Simulation summary

Formula, Space group, System, Method, Remark, Result
Cu4AlGa3Se2Te6, P1, -, MACE-MPA-0 (machine-learned potential), -, Voigt–Reuss–Hill shear modulus 21.49 GPa; Young's modulus (Voigt–Reuss–Hill average) 56.03 GPa; ω_max(Γ) of the simulation cell 306.1 1/cm; ΔE_mix vs. Cm Cu2Ga2SeTe3 and Cm Cu2Al2SeTe3 -0.923 meV atom⁻¹; Hill-averaged Poisson ratio 0.303; longitudinal sound velocity vl (polycrystalline) 3.737 km s⁻¹
RhMnAs (11-20), P63mc, thickness t = 4.0 Å, DFT-r2SCAN, -, mean density of states in a window of roughly ±0.2 eV centred on EF 0.676 states/eV per atom; spin polarization near the Fermi level -7.87 %; highest spin magnetic moment among all atomic sites 4.112 μB
LaYPS, R3m, "neutral Y vacancy, 52-atom cell", r²SCAN+SOC, -, mean density of states in a window of roughly ±0.4 eV centred on EF 0.300 states/eV per atom
Sb4Te2S, R-3m, "neutral Sb on the S site, vs. pure elements, 28 atoms/cell", HSE06+D3(BJ), doubtful: it includes the strain energy of another functional's geometry, formation enthalpy 1.04 eV
IrNbTaTi, F-43m, -, MS-B86bl, doubtful: it includes the strain energy of another functional's geometry, E_form -0.50 eV atom⁻¹
NiBaF4 (010), Cmc21, thickness t = 21.6 Å, DFT-PBEsol, -, surface formation energy 0.30 J m⁻²
Au2AgNa3C6, C2/m, -, HSEsol, -, theoretical energy gap 1.75 eV
CuAg4 (100), P4/nmm, thickness t = 8.6 Å, DFT-r2SCAN, -, E_vac − EF 4.22 eV
TiSi2, P3212, "substitutional Ag impurity at the Si site, substitution level 1/18", DFT-PBEsol, -, mean density of states in a window of roughly ±0.4 eV centred on EF 0.522 states/eV per atom
Al2SrAs2 (11-20), P63/mmc, thickness t = 8.0 Å, DFT-PBEsol, -, electron affinity (EA) 3.33 eV
Ga3CuIr4 (100), I4/mmm, thickness t = 8.5 Å, DFT-r2SCAN, -, surface formation energy 1.86 J m⁻²
Mg2Ga2Al3, C2/m, "(110) surface, 11.2 Å film", DFT-HSE06, -, E_vac − EF 3.66 eV
NiSrSi2, -, "(11-20) film, thickness ≈ 10 Å, indices referred to the ordered cell, Ir substituted for the outermost Ni", HSEsol, -, mean density of states in a window of roughly ±0.2 eV centred on EF 0.337 states/eV per atom
CrInFBr2, P4/mmm, "neutral Cr vacancy, supercell size: 30 atoms", DFT-r2SCAN, -, mean outward relaxation of the nearest neighbours around the defect 0.188 Å; maximum host-atom displacement Δr_max 0.225 Å
ZnCdGeO4, Imma, "substitutional Hg impurity at the Zn site, substitution level 1/4", DFT-HSE06, -, theoretical widest band gap in the vicinity of the Fermi level 1.778 eV; theoretical energy of the lowest unoccupied state relative to the highest occupied state 1.778 eV
InCuCoSc (110), F-43m, thickness t = 4.4 Å, DFT-PBEsol, -, mean density of states in a window of roughly ±0.2 eV centred on EF 0.736 states/eV per atom; highest spin magnetic moment among all atomic sites 0.000 μB
HfAsO4F, C2/m, "neutral As vacancy, supercell size: 28 atoms", WC, -, net spin magnetization integrated over the cell 1 μB; highest spin magnetic moment among all atomic sites 0.804 μB
AlYSi2 (10-11), P-3m1, thickness t = 16.9 Å, MACE-MPA-0 (machine-learned potential), -, surface formation energy 1.36 J m⁻²
CaCuAs, P-6m2, "neutral O interstitial, 24-atom cell", DFT-r2SCAN, -, maximum host-atom displacement Δr_max 0.173 Å
PtSr2H6 (110), Cmce, thickness t = 10.3 Å, DFT-HSE06, -, distance between the top and bottom atomic planes of the slab 9.678 Å; shortest interatomic distance 1.647 Å
CrFeNi6, P4/mmm, "Au substituting for Ni (next to 2 Cr, 2 Fe and 8 Ni), 1 in 24", DFT-PBEsol, -, mean density of states in a window of roughly ±0.4 eV centred on EF 1.142 states/eV per atom; spin polarization near the Fermi level 5.31 %; net spin magnetization integrated over the cell 26.94 μB; highest spin magnetic moment among all atomic sites 2.965 μB
Li2HCl, R-3m, -, PET-OMat-S+D3(BJ) (machine-learned potential), -, Voigt–Reuss–Hill shear modulus 23.93 GPa; Young's modulus (Voigt–Reuss–Hill average) 58.66 GPa; single-crystal elastic constant C11 78.20 GPa; single-crystal elastic constant C12 28.55 GPa; single-crystal elastic constant C13 10.44 GPa; single-crystal elastic constant C33 69.04 GPa
Bi4SnLa8Te3, R-3m, "substitutional In impurity at the Bi site (site 1 of 2), substitution level 1/8", DFT-r2SCAN, -, cell parameter a 9.324 Å; lattice parameter c 22.83 Å; average nearest-neighbor distance at the 6-coordinate dopant site 3.308 Å; atomic volume change ΔΩ/Ω0 -0.232 %
TiHf2Si2, P4/mbm, -, SevenNet-0 (machine-learned potential), without LO-TO splitting, maximum zone-center phonon frequency (no LO-TO splitting) 408 1/cm
Cu2NiLa (001), P-1, thickness t = 12.0 Å, DFT-r2SCAN, -, nearest-neighbor distance averaged over all atoms 2.530 Å; distance between the top and bottom atomic planes of the slab 9.917 Å; shortest interatomic distance 2.388 Å
BiSnCsI5Br, Cc, -, DFT-PBEsol, -, theoretical energy gap 1.98 eV
PbSn3S4, Pm, "neutral Sn vacancy (site 1 of 3), 32-atom cell, from the pure elements", r²SCAN+rVV10, -, formation enthalpy 2.08 eV
CoMn2 (001), I41/amd, thickness t = 5.2 Å, DFT-r2SCAN, not the ground state; doubtful, surface formation energy 1.69 J m⁻²
HgCu2SiS2Se2, Fmm2, "substitutional Ge impurity at the Si site, substitution level 1/4", DFT-r2SCAN, -, substitutional energy 0.71 eV
Rb2PtAs2, Cmcm, -, DFT-HSE06, -, theoretical minimum vertical band gap 1.334 eV
tetragonal CdCu2GeSe4, -, "substitutional Sb impurity at the Ge site, substitution level 1/4", optB86b-vdW, doubtful: it includes the strain energy of another functional's geometry, substitutional energy 0.92 eV
LaPdBi2, C2/m, "neutral La interstitial, 32-atom cell", WC, -, mean density of states in a window of roughly ±0.4 eV centred on EF 0.493 states/eV per atom